compound & case & theory & remark & segregation energy relative to the equivalent site in bulk NiAl (negative if bound), most stable site [eV] \\
\hline
NiAl (CsCl structure) Σ3 (111)[1-10] STGB containing interstitial F & 1.76 solute atoms per nm² & RPBE & not checked against measurements & -1.50 \\